Simulation summary

Cu3IrTa4 (Pmmm, #47), +2.25% uniaxial strain along [010] by SG4 -> electronic density of states near the Fermi level (within about 0.2 eV) 0.733 states/eV per atom, ΔE vs. the undeformed cell 2.355 meV/atom, σ (uniaxial, tension positive) 2.553 GPa
RhGaV6 (Pm-3, #200) by MVS -> electronic density of states near the Fermi level (within about 0.2 eV) 0.995 states/eV per atom